Task: estimate the LDA result for La3YO6 (Cm) (remark: doubtful).
Answer: mh* (harmonic average over directions) 2.199 m_0